Calculated properties

Task: estimate the r2SCAN result for tetragonal VPd6Te (#123).
Answer: resistivity–mean free path product along the worst axis 21.0 ×10⁻¹⁶ Ω m²

Q: What does r2SCAN give for rhombohedral MgScSe2 (#166)?
A: The resistivity–mean free path product along the worst axis is 30.2 ×10⁻¹⁶ Ω m².

Task: estimate the r2SCAN result for tetragonal Ni9AlSi2 (#123).
Answer: resistivity–mean free path product along the worst axis 25.0 ×10⁻¹⁶ Ω m² and transport spin polarization 6 %

Q: What does r2SCAN give for monoclinic Mg8Pd2Bi (#12)?
A: The resistivity–mean free path product along the worst axis is 18.8 ×10⁻¹⁶ Ω m².

Task: estimate the r2SCAN result for tetragonal Sc3Os2Al (#123).
Answer: resistivity–mean free path product along the worst axis 27.7 ×10⁻¹⁶ Ω m²

Task: estimate the r2SCAN result for orthorhombic Ta2Rh5Al (#55).
Answer: resistivity–mean free path product along the worst axis 79.5 ×10⁻¹⁶ Ω m²

Task: estimate the r2SCAN result for tetragonal ZrCo2SiB (#107).
Answer: resistivity–mean free path product along the worst axis 15.4 ×10⁻¹⁶ Ω m²

Task: estimate the r2SCAN result for monoclinic Sr2Mg3Zn2 (#12).
Answer: resistivity–mean free path product along the worst axis 24.6 ×10⁻¹⁶ Ω m²

Task: estimate the r2SCAN result for tetragonal Sc5Mg2RhPt2 (#127).
Answer: resistivity–mean free path product along the worst axis 28.6 ×10⁻¹⁶ Ω m²

Task: estimate the r2SCAN result for orthorhombic TaRuSi (#62).
Answer: resistivity–mean free path product along the worst axis 22.4 ×10⁻¹⁶ Ω m²

Q: What does r2SCAN give for tetragonal MgIn6Sn (#123)?
A: The resistivity–mean free path product along the worst axis is 9.24 ×10⁻¹⁶ Ω m².

Task: estimate the r2SCAN result for Sc2RuSi2 (P4/mbm).
Answer: resistivity–mean free path product along the worst axis 28.0 ×10⁻¹⁶ Ω m²

Task: estimate the r2SCAN result for tetragonal Y4Rh (#141).
Answer: resistivity–mean free path product along the worst axis 39.1 ×10⁻¹⁶ Ω m² and transport spin polarization 2 %

Task: estimate the r2SCAN+rVV10 result for monoclinic Y6Ge2BiTe3 (#12).
Answer: resistivity–mean free path product along the worst axis 49.9 ×10⁻¹⁶ Ω m²

Q: What does r2SCAN+rVV10 give for orthorhombic Ba2PdPtBi4 (#38)?
A: The resistivity–mean free path product along the worst axis is 66.1 ×10⁻¹⁶ Ω m².

Q: What does r2SCAN give for orthorhombic Ca2Ni3Si2 (#51)?
A: The resistivity–mean free path product along the worst axis is 59.9 ×10⁻¹⁶ Ω m².